formula  space group  system  functional  result
NiAs-type MgTe  P6_3/mmc  temperature: 300  HSE  lattice thermal conductivity in its best direction at 300 K by the Boltzmann equation in HSE06 3.28 W/(m K); mean lattice thermal conductivity with one isotope of each element at 300 K by the Boltzmann equation in HSE06 2.57 W/(m K); share of the heat-carrying phonons' scattering that is by four-phonon collisions at 300 K by the Boltzmann equation in HSE06 8.6 %; free path beyond which half of the heat is carried at 300 K by the Boltzmann equation in HSE06 11.9 nm; lattice thermal conductivity along a at 300 K by the Boltzmann equation in HSE06 2.17 W/(m K); lattice thermal conductivity along b at 300 K by the Boltzmann equation in HSE06 2.17 W/(m K)
rhombohedral Si3B2C6(10-11)  R-3c  -  r²SCAN  surface energy 1.95 J/m²